HSE06 gives Ni4CuAl3(110) (No. 123) (6.1-Å-thick slab) a work function of 4.84 eV.